formula	symmetry	functional	remark	result
HgSn(BO₃)₂	R3̄	HSE06 hybrid DFT	-	volume 11 Å³/atom
PbS2	P63mc	optB86b-vdW	-	magnetic moment 0.0 μB/atom
perovskite dysprosium indate	-	r2SCAN meta-GGA	-	density 8.39 g/cm³; energy above competing phases 40 meV/atom
AgScSe₂	P3̄m1	strained cells' levels (r²SCAN, without spin-orbit coupling)	-	electrons' deformation potential 1.2 eV
Bi₂NiO₆	P4₂/mnm	r²SCAN+DMFT at 600 K with no U on the anions, paramagnetic, from the conductivity under 0.5 eV	as a metal, which may be false	plasma energy of the conductivity under 0.5 eV by DMFT 1.54 eV
Sr₅Ta₂O₁₀	P2₁	r²SCANh	-	calculated band gap 4.7 eV
Pa₃Ru₉B₂	P3̄m1	r2SCAN meta-GGA	-	density 12.89 g/cm³; energy above competing phases -10 meV/atom; cohesive energy 6.91 eV/atom; states at Fermi level 0.52 per eV per atom
dolomite-type CaSn(BO₃)₂	-	Boltzmann equation in the hybrid HSE06	-	share of the lattice thermal conductivity that is tunnelling between modes at 300 K by the Boltzmann equation in HSE06 2.25 %; ratio of the best direction's lattice thermal conductivity to the worst's at 300 K by the Boltzmann equation in HSE06 1.76; lattice thermal conductivity in its worst direction at 300 K by the Boltzmann equation in HSE06 7.21 W/(m K); mean width of the phonons, as a share of their frequency, in HSE06 at 300 K 1.2 %; mean lattice thermal conductivity at 300 K by the Boltzmann equation in HSE06 10.84 W/(m K)